When Pb substituting for Ga in InGaZnO4 in R3m (1 in 4) is calculated with DFT (PBEsol) (remark: doubtful), the net spin moment of the cell is 0.017 μB and the largest spin moment on one atom is 0.003 μB.